Within PBEsol on HSE06 geometries, interstitial O (charge -2; 2.2 Å into the amorphous InGaZn4O7 from the interface; nearest its centre are O at 0.0 Å, In at 2.1 Å and In at 2.1 Å) in a stack of bilayer of a-Al2O3 on top of a-InGaZn4O7 (remark: atoms' shifts narrowly missed their lab check; one small model of the interface; includes a wider rearrangement of the stack) is found to have an initial-state In 3d binding-energy shift caused by the defect (one atom 2.1 Å from the defect's centre, the 3rd highest in value of 3 sorts there) of -0.78 eV, an initial-state In 3d binding-energy shift caused by the defect (one atom 2.1 Å from the defect's centre, the 2nd highest in value of 3 sorts there) of -0.65 eV, an initial-state In 3d binding-energy shift caused by the defect (one atom 2.1 Å from the defect's centre, the highest in value of 3 sorts there) of -0.48 eV, an initial-state O 1s binding-energy shift caused by the defect (one atom 2.7 Å from the defect's centre, the lower in value of 2 sorts there) of -1.24 eV, an initial-state O 1s binding-energy shift caused by the defect (one atom 2.7 Å from the defect's centre, the higher in value of 2 sorts there) of -0.65 eV and an initial-state O 1s binding-energy shift caused by the defect (one atom 2.8 Å from the defect's centre) of -0.53 eV. Within PBEsol on HSE06 geometries, interstitial H (charge +1; 2.1 Å into the amorphous In2O3 from the interface; nearest its centre are H at 0.0 Å, O at 1.0 Å and O at 2.0 Å) in a stack of bilayer of a-HfO2 on top of a-In2O3 (remark: atoms' shifts narrowly missed their lab check; one small model of the interface) is found to have an initial-state In 3d binding-energy shift caused by the defect (one atom 3.3 Å from the defect's centre) of 0.18 eV, an initial-state O 1s binding-energy shift caused by the defect (one atom 3.4 Å from the defect's centre, the lower in value of 2 sorts there) of 0.03 eV, an initial-state O 1s binding-energy shift caused by the defect (one atom 3.4 Å from the defect's centre, the higher in value of 2 sorts there) of 0.13 eV and an initial-state O 1s binding-energy shift caused by the defect (one atom 3.7 Å from the defect's centre) of 0.32 eV. Within PBEsol on HSE06 geometries, a Ga vacancy with added 3 H (charge 0; 2.5 Å into the amorphous InGa3Zn2O8 from the interface; nearest its centre are H at 1.0 Å, O at 1.2 Å and H at 1.4 Å) in a stack of bilayer of a-HfO2 on top of a-InGa3Zn2O8 (remark: atoms' shifts narrowly missed their lab check; one small model of the interface) is found to have an initial-state In 3d binding-energy shift caused by the defect (one atom 3.7 Å from the defect's centre) of 0.08 eV, an initial-state O 1s binding-energy shift caused by the defect (one atom 3.7 Å from the defect's centre) of -0.06 eV, an initial-state O 1s binding-energy shift caused by the defect (one atom 3.8 Å from the defect's centre) of -0.05 eV, an initial-state Ga 2p binding-energy shift caused by the defect (one atom 3.8 Å from the defect's centre) of -0.02 eV, an initial-state Zn 2p binding-energy shift caused by the defect (one atom 3.8 Å from the defect's centre, the lower in value of 2 sorts there) of -0.39 eV and an initial-state Zn 2p binding-energy shift caused by the defect (one atom 3.8 Å from the defect's centre, the higher in value of 2 sorts there) of 0.14 eV.